First-principles data

At the r2SCAN level, Al0.67Sc0.33N (wurtzite), B content 16.7% of cation sites ((0001) film, in-plane biaxial strain 0%, a single quasi-random Al24Sc16B8N48 configuration) (remark: the same calculation in r2SCAN+rVV10 missed its lab check) shows an optical permittivity perpendicular to c of 5.28 and an optical permittivity along c of 5.37.
According to r2SCAN+rVV10, wz-AlN:Zn,Mo with 12.5% Zn and 4.17% Mo as percentages of all cation sites (zero external stress, random alloy modelled by one Al40Zn6Mo2N48 SQS) (remark: this method missed its lab check; the gap is narrow, which makes responses unsure) has an optical permittivity perpendicular to c of 5.00 and an optical permittivity along c of 5.50.
According to HSE06, wz-AlN with Y on 25% of all cation sites, ordered into alternate cation layers along c (no external stress, supercell composition Al36Y12N48) (remark: the same calculation in r2SCAN+rVV10 missed its lab check) has an optical permittivity perpendicular to c of 4.87 and an optical permittivity along c of 4.75.
According to LDA, wurtzite-structure ZnO with 4.17% cation-site occupancy by tin and 4.17% charge-compensating metal-site vacancies (zero external stress, random alloy modelled by one Zn44Sn2O48 SQS) (remark: the same calculation in r2SCAN+rVV10 missed its lab check; the gap is narrow, which makes responses unsure) has an optical permittivity perpendicular to c of 5.24 and an optical permittivity along c of 5.22.
According to r2SCAN, wurtzite-structure Al0.67Sc0.33N with 18.8% cation-site occupancy by silicon and 6.25% charge-compensating metal-site vacancies (zero external stress, random alloy modelled by one Al20Sc16Si9N48 SQS) (remark: the same calculation in r2SCAN+rVV10 missed its lab check) has an optical permittivity perpendicular to c of 5.05 and an optical permittivity along c of 5.21.
At the LDA level, wz-AlN:Ca,Hf with 16.7% Ca and 16.7% Hf as percentages of all cation sites ((0001) film, in-plane biaxial strain +2%, a single quasi-random Al32Ca8Hf8N48 configuration) (remark: the same calculation in r2SCAN+rVV10 missed its lab check) shows an optical permittivity perpendicular to c of 5.40 and an optical permittivity along c of 5.65.
According to r2SCAN+rVV10, wz-GaN:Ca,Ta with 16.7% Ca and 8.33% Ta as percentages of all cation sites (zero external stress, random alloy modelled by one Ga36Ca8Ta4N48 SQS) (remark: this method missed its lab check) has an optical permittivity perpendicular to c of 5.77 and an optical permittivity along c of 5.87.
At the HSE06 level, Al0.67Sc0.33N (wurtzite), Ga content 8.33% of cation sites (zero external stress, random alloy modelled by one Al28Sc16Ga4N48 SQS) (remark: the same calculation in r2SCAN+rVV10 missed its lab check) shows an optical permittivity perpendicular to c of 4.81 and an optical permittivity along c of 5.03.
According to PBEsol, ZnO (wurtzite), Cd content 4.17% of cation sites (zero external stress, random alloy modelled by one Zn46Cd2O48 SQS) (remark: the same calculation in r2SCAN+rVV10 missed its lab check) has an optical permittivity perpendicular to c of 5.47 and an optical permittivity along c of 5.50.
According to LDA, wz-AlN:Zn,Sn with 12.5% Zn and 12.5% Sn as percentages of all cation sites (zero external stress, random alloy modelled by one Al36Zn6Sn6N48 SQS) (remark: the same calculation in r2SCAN+rVV10 missed its lab check) has an optical permittivity perpendicular to c of 5.12 and an optical permittivity along c of 5.44.
According to r2SCAN+rVV10, wurtzite Al0.67Sc0.33N with Zn on 4.17% of the cation sites and Si on 4.17% of the cation sites (stress-free, one quasi-random Al28Sc16Si2Zn2N48 cell) (remark: this method missed its lab check) has an optical permittivity perpendicular to c of 5.05 and an optical permittivity along c of 5.30.
At the r2SCAN+rVV10 level, wurtzite-structure Zn0.67Mg0.33O with 2.08% cation-site occupancy by zirconium and 2.08% charge-compensating metal-site vacancies (zero external stress, random alloy modelled by one Zn30Mg16ZrO48 SQS) (remark: this method missed its lab check) shows an optical permittivity perpendicular to c of 3.64 and an optical permittivity along c of 3.72.
At the r2SCAN level, wz-GaN:Zn,Ge with 16.7% Zn and 16.7% Ge as percentages of all cation sites (zero external stress, random alloy modelled by one Ga32Zn8Ge8N48 SQS) (remark: the same calculation in r2SCAN+rVV10 missed its lab check) shows an optical permittivity perpendicular to c of 5.63 and an optical permittivity along c of 5.81.
According to r2SCAN, wurtzite AlN with Ca on 8.33% of the cation sites and Si on 8.33% of the cation sites ((0001) film at -3% biaxial strain, one quasi-random Al40Ca4Si4N48 cell) (remark: the same calculation in r2SCAN+rVV10 missed its lab check) has an optical permittivity perpendicular to c of 4.28 and an optical permittivity along c of 4.54.
According to PBEsol, GaN (wurtzite), Y content 8.33% of cation sites ((0001) film, in-plane biaxial strain +1%, a single quasi-random Ga44Y4N48 configuration) (remark: the same calculation in r2SCAN+rVV10 missed its lab check) has an optical permittivity perpendicular to c of 6.16 and an optical permittivity along c of 6.27.
At the r2SCAN+rVV10 level, wz-AlN:Ca,Zr with 16.7% Ca and 16.7% Zr as percentages of all cation sites ((0001) film, in-plane biaxial strain 0%, a single quasi-random Al32Ca8Zr8N48 configuration) (remark: this method missed its lab check) shows an optical permittivity perpendicular to c of 5.11 and an optical permittivity along c of 5.26.
According to PBEsol, wurtzite AlN with Zn on 16.7% of the cation sites and Ti on 16.7% of the cation sites ((0001) film at -1% biaxial strain, one quasi-random Al32Zn8Ti8N48 cell) (remark: the same calculation in r2SCAN+rVV10 missed its lab check) has an optical permittivity perpendicular to c of 5.79 and an optical permittivity along c of 6.16.
According to PBEsol, Al0.75Sc0.25N (wurtzite), Y content 16.7% of cation sites ((0001) film, in-plane biaxial strain +3%, a single quasi-random Al28Sc12Y8N48 configuration) (remark: the same calculation in r2SCAN+rVV10 missed its lab check) has an optical permittivity perpendicular to c of 5.80 and an optical permittivity along c of 6.18.
According to PBEsol, wz-AlN:Mg,Ta with 25% Mg and 12.5% Ta as percentages of all cation sites (zero external stress, random alloy modelled by one Al30Mg12Ta6N48 SQS) (remark: the same calculation in r2SCAN+rVV10 missed its lab check) has an optical permittivity perpendicular to c of 5.19 and an optical permittivity along c of 5.63.
At the HSE06 level, wurtzite Al0.67Sc0.33N with Si on 2.08% of the cation sites and C on 2.08% of the anion sites (stress-free, one quasi-random Al31Sc16SiCN47 cell) (remark: the same calculation in r2SCAN+rVV10 missed its lab check) shows an optical permittivity perpendicular to c of 4.79 and an optical permittivity along c of 5.03.
According to r2SCAN, Al0.75Sc0.25N (wurtzite), B content 8.33% of cation sites (zero external stress, random alloy modelled by one Al32Sc12B4N48 SQS) (remark: the same calculation in r2SCAN+rVV10 missed its lab check) has an optical permittivity perpendicular to c of 4.87 and an optical permittivity along c of 5.07.
At the PBEsol level, AlN (wurtzite), B content 8.33% of cation sites ((0001) film, in-plane biaxial strain -3%, a single quasi-random Al44B4N48 configuration) (remark: the same calculation in r2SCAN+rVV10 missed its lab check) shows an optical permittivity perpendicular to c of 4.55 and an optical permittivity along c of 4.87.
At the r2SCAN level, GaN (wurtzite), La content 33.3% of cation sites ((0001) film, in-plane biaxial strain +1%, a single quasi-random Ga32La16N48 configuration) (remark: the same calculation in r2SCAN+rVV10 missed its lab check) shows an optical permittivity perpendicular to c of 6.85 and an optical permittivity along c of 6.77.
At the r2SCAN level, Al0.75Sc0.25N (wurtzite), B content 8.33% of cation sites ((0001) film, in-plane biaxial strain -3%, a single quasi-random Al32Sc12B4N48 configuration) (remark: the same calculation in r2SCAN+rVV10 missed its lab check) shows an optical permittivity perpendicular to c of 4.87 and an optical permittivity along c of 5.07.
At the PBEsol level, wurtzite-structure Al0.67Sc0.33N with 6.25% cation-site occupancy by hafnium and 2.08% charge-compensating metal-site vacancies (zero external stress, random alloy modelled by one Al28Sc16Hf3N48 SQS) (remark: the same calculation in r2SCAN+rVV10 missed its lab check) shows an optical permittivity perpendicular to c of 5.61 and an optical permittivity along c of 6.00.
At the HSE06 level, wurtzite GaN with Be on 4.17% of the cation sites and Sn on 4.17% of the cation sites (stress-free, one quasi-random Ga44Be2Sn2N48 cell) (remark: the same calculation in r2SCAN+rVV10 missed its lab check) shows an optical permittivity perpendicular to c of 5.14 and an optical permittivity along c of 5.29.
At the LDA level, GaN (wurtzite), Sc content 8.33% of cation sites ((0001) film, in-plane biaxial strain -3%, a single quasi-random Ga44Sc4N48 configuration) (remark: the same calculation in r2SCAN+rVV10 missed its lab check) shows an optical permittivity perpendicular to c of 5.62 and an optical permittivity along c of 6.01.
According to PBEsol, wz-AlN:Ca,Ge with 4.17% Ca and 4.17% Ge as percentages of all cation sites (zero external stress, random alloy modelled by one Al44Ca2Ge2N48 SQS) (remark: the same calculation in r2SCAN+rVV10 missed its lab check) has an optical permittivity perpendicular to c of 4.68 and an optical permittivity along c of 4.89.
At the PBEsol level, wurtzite AlN with C on 2.08% of the anion sites and O on 2.08% of the anion sites (stress-free, Al48CN46O cell) (remark: the same calculation in r2SCAN+rVV10 missed its lab check) shows an optical permittivity perpendicular to c of 4.56 and an optical permittivity along c of 4.80.
According to LDA, wz-AlN:Mg,W with 25% Mg and 8.33% W as percentages of all cation sites (zero external stress, random alloy modelled by one Al32Mg12W4N48 SQS) (remark: the same calculation in r2SCAN+rVV10 missed its lab check; the gap is narrow, which makes responses unsure) has an optical permittivity perpendicular to c of 5.60 and an optical permittivity along c of 5.85.
According to LDA, ZnO (wurtzite), Mg content 8.33% of cation sites (zero external stress, random alloy modelled by one Zn44Mg4O48 SQS) (remark: the same calculation in r2SCAN+rVV10 missed its lab check) has an optical permittivity perpendicular to c of 4.70 and an optical permittivity along c of 4.78.
According to PBEsol, ZnO (wurtzite), Mg content 16.7% of cation sites ((0001) film, in-plane biaxial strain +3%, a single quasi-random Zn40Mg8O48 configuration) (remark: the same calculation in r2SCAN+rVV10 missed its lab check) has an optical permittivity perpendicular to c of 4.63 and an optical permittivity along c of 4.66.